First-principles data

Formula  Functional  Ev(CaSn0.25Ti0.75O3) - Ev(AgTa0.25Nb0.75O3) [eV]  Calculated energy gap of CaSn0.25Ti0.75O3 [eV]  Calculated energy gap of AgTa0.25Nb0.75O3 [eV]
CaSn0.25Ti0.75O3/AgTa0.25Nb0.75O3 heterojunction on SrTiO3(001)  a dielectric-dependent hybrid + spin-orbit coupling  -1.108  4.218  2.380